{"compound": "AlN (wurtzite), Ca content 25% and Hf content 25% of cation sites", "system": "stress-free, single Al24Ca12Hf12N48 special quasirandom structure, collective polarization reversal through the hexagonal-BN-like intermediate", "method": "PBEsol", "remark": "not checked against measurements", "switching barrier [meV per formula unit]": 70.9, "energy of the reversed state relative to the start, with the dopants left in place [meV per formula unit]": -9.9, "spontaneous polarization (half the charge switched along c) [μC/cm²]": 93.2}
{"compound": "wurtzite ZnO doped with 25% Mg on the cation sites, with the dopants aligned in continuous columns along the c axis", "system": "zero stress, Zn36Mg12O48 supercell, lowest-energy unconstrained polarization switching path found for 48 formula units", "method": "LDA", "remark": "not checked against measurements", "switching barrier [meV per formula unit]": 61.6}
{"compound": "wurtzite AlN alloyed with Lu at 33.3% of the cation sites", "system": "Al32Lu16N48 SQS (one configuration), (0001) film strained biaxially by -3%, homogeneous +P to -P or reverse switching through the layered hexagonal structure", "method": "LDA", "remark": "not checked against measurements", "switching barrier [meV per formula unit]": 508.1, "energy of the reversed state relative to the start, with the dopants left in place [meV per formula unit]": 3.1, "spontaneous polarization (half the charge switched along c) [μC/cm²]": 127.5}
{"compound": "tin-doped Hf0.5Zr0.5O2 in the polar Pca2_1 phase, Sn on 6.25% of cation sites", "system": "unstressed, one Hf15Zr15Sn2O64 SQS, uniform polarization inversion, SA-type oxygen displacement across the cation planes, Pbcm structure on the path", "method": "r²SCAN", "remark": "not checked against measurements", "switching barrier [meV per formula unit]": 162.0, "energy of the reversed state relative to the start, with the dopants left in place [meV per formula unit]": 0.7, "spontaneous polarization (half the charge switched along c) [μC/cm²]": 70.8}